Computed values

r²SCAN+rVV10 predicts that NaCePdSe3 (P21/m) has a volume per atom of 25.2 Å³/atom.

r²SCAN+rVV10 gives trigonal Tl2S (P31m) a splitting of the top two valence bands of 0.00 eV.

DFT (r2SCAN) gives LiSc2SnO (P4/mmm) a bare plasma frequency ωpl of 2.95 eV, an rms Fermi velocity ⟨v_F²⟩^(1/2) of 3.93 ×10⁵ m/s, a product of electrical resistivity ρ and carrier mean free path λ of 22.8 ×10⁻¹⁶ Ω m², a ħω_p,min of 2.84 eV, a largest principal plasma frequency of 3.00 eV and an electrical resistivity times electron mean free path (ρ·λ) for transport along the best axis of 21.2 ×10⁻¹⁶ Ω m².

r²SCAN+rVV10 gives C3H10ClN3S (P-1) a mean C Bader volume of 8.9 Å³, a mean H Bader volume of 3.9 Å³, a mean N Bader volume of 15.3 Å³, a mean S Bader volume of 30.0 Å³ and a mean Cl Bader volume of 32.6 Å³.

DFT (r2SCAN) gives tetragonal Al3Ru4B2 (P4/mmm) a g(EF) of 0.25 per eV per atom.

DFT (r2SCAN) predicts that triclinic NiCu2Se4 (P-1) has an average Cu Bader charge of 0.48 e, an average Ni Bader charge of 0.55 e and an average Se Bader charge of -0.38 e.

DFT (r2SCAN) gives trigonal Pd2AgTe3 (P-3m1) a calculated band gap in the presence of spin-orbit coupling of 0.00 eV.

hybrid DFT (HSE06) predicts that monoclinic BiIrCa4 (C2/c) has a calculated energy gap of 0.00 eV.

DFT (r2SCAN) gives Sc6CoIr5 (Cmmm) a volume per atom of 16.4 Å³/atom.

r²SCAN+rVV10 predicts that trigonal BiK3As6Se12 (P-3) has a shear modulus μ of 11.8 GPa, an elastic modulus (E) of 29.4 GPa, a Poisson's ratio ν of 0.25, a D_calc of 4.56 g/cm^3, a modulus of hydrostatic compression of 17.9 GPa and a Ranganathan–Ostoja-Starzewski anisotropy index of 0.78.

DFT (r2SCAN) predicts that triclinic Ca10As6O27C (P1) has a volume per atom of 13.2 Å³/atom.

DFT (r2SCAN) predicts that monoclinic Cu2LaAs2O4Se2 (C2/m) has a La 5d projected DOS at the Fermi level (states/eV per La atom) of 0.004, a La 4f projected DOS at the Fermi level (states/eV per La atom) of 0.002, a Cu 3d projected DOS at the Fermi level (states/eV per Cu atom) of 0.50, an As 4s projected DOS at the Fermi level (states/eV per As atom) of 0.011, an As 4p projected DOS at the Fermi level (states/eV per As atom) of 0.026 and an O 2p projected DOS at the Fermi level (states/eV per O atom) of 0.015.

r²SCAN+U predicts that orthorhombic Rh2CoTeO8 (Cmmm) has a C44 of 83.7 GPa, a C55 of 110 GPa and a C66 of 23.3 GPa.

DFT (r2SCAN) gives cubic Pt7Rh (Fm-3m) a magnetisation μ0M of 0.31 T and a Fermi-level spin polarization of -12 %.

r²SCAN+U predicts that monoclinic WCrSr2O6 (P2_1/c) has a m*_DOS (electrons) of 0.71 m₀, a CB effective density of states at room temperature of 1.5e+19 cm⁻³, an energy separation to the next conduction band of the same spin of 0.00 eV, an energy distance to the bottom of the conduction band of opposite spin of 0.83 eV, a mh* of 3.5 m₀ and a valence band DOS mass of 3.4 m₀.

hybrid DFT (HSE06) gives monoclinic U3Pb2S8 (C2/m) a calculated energy gap of 2.08 eV.